Computed values

| crystal | symmetry | system | functional | result |
|---|---|---|---|---|
| Fe$_{2}$Pt$_{3}$Ni$_{3}$ | P-4m2 | -3% biaxial strain in the (001) plane | AM05 | DOS near E$_{F}$ (about ±0.2 eV) 0.859 states/eV per atom; spin polarization P close to the Fermi level -52.38 %; largest local spin magnetic moment μ$_{spin}$ 3.022 Bohr magnetons |
| rhodium diselenide | P6$_{3}$/mmc | - | PBE+D3(BJ) | DOS near E$_{F}$ (about ±0.2 eV) 0.748 states/eV per atom; relative energy (pyrite phase = 0) 296.1 meV atom⁻¹ |